DFT results

## the gas-phase dissociative electron attachment e⁻ + MnH(CO)3 → Mn(CO)3⁻ + H
CCSD(T)//ωB97X-D3(BJ) results
remark: not checked against measurements; some of this molecule's thresholds have a large triples correction; a ground state's spin is unsure; spin-contaminated
thermochemical threshold E$_{th}$(0 K): 1.27 eV

## gas-phase dissociative electron attachment e⁻ + SnH2(tBu) → SnH2⁻ + tBu
B2GP-PLYP-D3(BJ)//ωB97X-D3(BJ) results
remark: not checked against measurements
thermochemical threshold E$_{th}$(0 K): 0.25 eV

## the gas-phase dissociative ionization e⁻ + GaH2(OH2) → GaH2 + H2O⁺ + 2 e⁻
PBE0-D3(BJ)//ωB97X-D3(BJ) results
remark: not checked against measurements
thermochemical threshold E$_{th}$(0 K): 12.78 eV

## gas-phase dissociative ionization e⁻ + Hf(OMe) → Hf⁺ + OCH3 + 2 e⁻
r2SCAN-D4//ωB97X-D3(BJ) results
remark: not checked against measurements; an atom's spin-orbit lowering may be too small
thermochemical threshold E$_{th}$(0 K): 11.66 eV